First-principles data

* SrCuTaS4 (P21/m): DFT (PBEsol) lowest optical phonon at the zone centre (negative if imaginary) -34.22 cm⁻¹
* ScHfTi$_{2}$Sb$_{2}$ (I4mm): DFT (PBEsol) lowest optical phonon at the zone centre (negative if imaginary) 89.56 cm⁻¹